Formula  Case  Method  Remark  Result
Co_4 on OH-covered monoclinic HfO2(-111) (terminal OH: 2.3 nm⁻², bridging OH: 2.3 nm⁻²)  most stable structure located, not reacted with the substrate  HSE06+D3(BJ)//r2SCAN+rVV10  the same calculation in r2SCAN+rVV10 missed its lab check  binding energy per atom against isolated adatoms (positive if bound) 0.94 eV; binding energy per atom against free atoms (positive if bound) 2.26 eV; energy to split into adsorbed clusters of 2 and 2 atoms 0.89 eV
3-atom Ta cluster on the bare RuO2(110) surface  putative ground state, reactive adsorption included  PBEsol  the same calculation in r2SCAN+rVV10 missed its lab check; an atom lies within the surface; it reacts with the surface, and a lower structure may well be missing; the slab's magnetism may be an artefact  binding energy per atom against isolated adatoms (positive if bound) -0.16 eV
tin cluster (n = 2) on a monolayer MoTe2 support  most stable structure located, not reacted with the substrate  PBEsol  the same calculation in r2SCAN+rVV10 missed its lab check  binding energy per atom against isolated adatoms (positive if bound) 0.90 eV; energy to detach one atom as an isolated adatom 1.79 eV
supported Au_4 cluster on W(110) with a half-monolayer (2×1) adlayer of O in 3-fold hollows  most stable structure located, not reacted with the substrate  PBEsol  the same calculation in r2SCAN+rVV10 missed its lab check; a larger cell may hold a lower, longer shape  binding energy per atom against isolated adatoms (positive if bound) 0.02 eV; energy to detach one atom as an isolated adatom -0.44 eV; energy per atom relative to the bulk metal 0.32 eV; binding energy per atom against free atoms (positive if bound) 3.41 eV; energy to split into adsorbed clusters of 2 and 2 atoms -0.32 eV
supported Ru cluster (6 atoms) on clean TiO2(110) in the rutile structure  most stable structure located, not reacted with the substrate  rev-vdW-DF2  the same calculation in r2SCAN+rVV10 missed its lab check; the intact adatom is only metastable; depends on the slab's thickness  binding energy per atom against isolated adatoms (positive if bound) 1.92 eV; energy to detach one atom as an isolated adatom 3.18 eV
a 2-atom Pt cluster on bare NiAl(110)  lowest form found, unreacted with the surface  RPBE  the same calculation in r2SCAN+rVV10 missed its lab check  binding energy per atom against isolated adatoms (positive if bound) 0.08 eV; energy to detach one atom as an isolated adatom 0.16 eV; energy per atom relative to the bulk metal 0.02 eV; binding energy per atom against free atoms (positive if bound) 4.81 eV
zinc cluster containing 6 atoms, supported on copper(111)  most stable structure located, not reacted with the substrate  RPBE  the same calculation in r2SCAN+rVV10 missed its lab check; a larger cell may hold a lower, longer shape  binding energy per atom against isolated adatoms (positive if bound) 0.05 eV; energy to detach one atom as an isolated adatom 0.19 eV; energy per atom relative to the bulk metal -0.04 eV; binding energy per atom against free atoms (positive if bound) 0.78 eV; energy to split into adsorbed clusters of 4 and 2 atoms 0.43 eV; energy to split into adsorbed clusters of 3 and 3 atoms 0.21 eV
rhenium cluster containing 4 atoms, supported on silver(111)  most stable structure located, not reacted with the substrate  PBEsol  the same calculation in r2SCAN+rVV10 missed its lab check  binding energy per atom against isolated adatoms (positive if bound) 3.07 eV; energy to detach one atom as an isolated adatom 4.45 eV; energy per atom relative to the bulk metal 3.25 eV; binding energy per atom against free atoms (positive if bound) 5.54 eV; energy to split into adsorbed clusters of 2 and 2 atoms 4.88 eV
2-atom Ni cluster on H-passivated Si(111) with one H per surface Si atom  putative ground state, reactive adsorption included  rev-vdW-DF2  the same calculation in r2SCAN+rVV10 missed its lab check; an atom lies within the surface; the lowest form lies wholly beneath the top layer; includes the cost of raising sunken adatoms to the surface; it reacts with the surface, and a lower structure may well be missing  binding energy per atom against isolated adatoms (positive if bound) 0.02 eV
4-atom Pd cluster on a free-standing MoS2 monolayer with 1/16 of the top-layer S atoms removed  most stable structure located, not reacted with the substrate  rev-vdW-DF2  the same calculation in r2SCAN+rVV10 missed its lab check; each separated part has a vacancy of its own; the flat form isn't level  binding energy per atom against isolated adatoms (positive if bound) -1.17 eV; energy to detach one atom as an isolated adatom -1.33 eV; energy to split into adsorbed clusters of 2 and 2 atoms -1.11 eV
a 3-atom Fe cluster on bare CoSi2(111), ending in a Si-Co-Si trilayer  lowest form found, unreacted with the surface  r2SCAN+rVV10  this method missed its lab check; the flat form isn't level  binding energy per atom against isolated adatoms (positive if bound) -0.68 eV; energy to detach one atom as an isolated adatom -0.32 eV; energy per atom relative to the bulk metal 0.02 eV; binding energy per atom against free atoms (positive if bound) 4.87 eV
a 6-atom Mg cluster on Ru(0001), with a quarter layer of O in hcp hollows (2×2)  lowest form found, unreacted with the surface  PBEsol  the same calculation in r2SCAN+rVV10 missed its lab check; a larger cell may hold a lower, longer shape; rests on an intact structure that is metastable against reacting with the surface  binding energy per atom against isolated adatoms (positive if bound) -0.05 eV; energy to detach one atom as an isolated adatom -0.02 eV; energy per atom relative to the bulk metal -0.59 eV; binding energy per atom against free atoms (positive if bound) 2.31 eV; energy to split into adsorbed clusters of 4 and 2 atoms -0.15 eV; energy to split into adsorbed clusters of 3 and 3 atoms -0.09 eV